First-principles data

hafnium cobalt silicide (Hf3Co4Si4) [Immm], Si_Co^× center, 33-site supercell, all Δμ = 0 relative to the elemental phases / r2SCAN (remark: doubtful: it includes the strain energy of another functional's geometry) / E_f: 0.6 eV
tin germanide (SnGe2) [I4_1/amd] / r2SCAN+D3(BJ)+SOC (remark: doubtful: it includes the strain energy of another functional's geometry) / formation energy: 0.1 eV atom⁻¹
LiTl2GaF6 [P-3m1], neutral Ga-on-Tl antisite, 30-atom cell / r2SCAN / average outward breathing displacement of the defect's nearest neighbours: -0.006 Å / maximum host-atom displacement: 0.379 Å
Pd-In-Pb compound PdInPb [Ima2] / PBEsol / atomic volume: 21 Å³ per atom
Mg-In-Bi compound Mg14InBi [P4/mmm], Vac_Mg^× center (site 5 of 5), 32-site supercell / HSE06 / near-Fermi-level density of states (DOS, window half-width ≈ 0.4 eV): 0.358 states/eV per atom
calcium lanthanum phosphide (CaLa2P) [R-3m], (11-20) slab, t_film = 6.0 Å / PET-OMat-S (machine-learned potential) / surface formation energy: 0.6 J m-2
Zr2CuZn6, (0001) film, about 11 Å thick (on the ordered crystal's own axes), with Mg for the outermost Zn / r2SCAN / workfunction: 4.0 eV
silver copper indium telluride (Ag3CuIn4Te8) [P-4], Tl_In center (site 2 of 3), 1/8 substitution / r2SCAN / lattice parameter a: 6.440 Å / length of lattice vector c: 12.84 Å / average nearest-neighbor distance at the 4-coordinate dopant site: 2.895 Å / change in cell volume per atom: 0.465 %